| Formula | System | Method | Height of the H atom above its initial position at 2.19 fs [Å] | Height of the H atom above its initial position at 4.75 fs [Å] | Height of the H atom above its initial position at 8.2 fs [Å] | Height of the H atom above its initial position at 13.24 fs [Å] | Height of the H atom above its initial position at 20.04 fs [Å] |
|---|---|---|---|---|---|---|---|
| surface obtained by adding 4.7 H atoms per nm² to bare W(110) | recoil ejection of H from the surface, kick along the outward normal to the H atom, which has 3 H-W bonds to the surface and is outermost, 0.85 nm² cell at 0 K, one trajectory after a recoil of 3.329 eV | r²SCAN molecular dynamics | 0.54 | 1.06 | 1.58 | 2.08 | 2.54 |